Computed values

clean TiN(100), reaction Ta(NMe2)5 → Ta(NMe2)4* + NMe2* (dissociative adsorption), cell cross-section 1.16 nm² parallel to the surface / r2SCAN+rVV10 / zero-point correction to the adsorption energy before reaction -0.04 eV
(100) surface of LiF, ligand transfer F* + BCl3 → Cl* + BFCl2, which hands Cl to a top Li atom (originally bonded to 5 F), simulation cell with a 1.18 nm² cross-section parallel to the surface / r2SCAN+rVV10 / zero-point correction to the adsorption energy before reaction 0.03 eV / zero-point correction to the reaction energy (from the separated reactants to the separated products) 0.02 eV
Si(111), with one H on each top Si atom, etch step (*Si)SiH2F + H(g) → *Si• + SiH3F(g) (H• breaking the last Si-Si back bond), 1.15 nm² cell / r2SCAN+rVV10 / zero-point correction to the adsorption energy before reaction 0.01 eV / zero-point correction to the reaction energy (from the separated reactants to the separated products) 0.18 eV
Cl/NH-terminated β-Si₃N₄(0001) (6.0 Cl/nm², 6.0 NH/nm²), etch step (*N)2(*NH)SiCl + Cl2(g) → (*N)(*NH)SiCl2 + *NCl (Cl2 breaking the Si-N back bond (to *N)), simulation cell with a 1.50 nm² cross-section parallel to the surface / r2SCAN+rVV10 / zero-point correction to the adsorption energy before reaction 0.01 eV / zero-point correction to the reaction energy (from the separated reactants to the product) 0.02 eV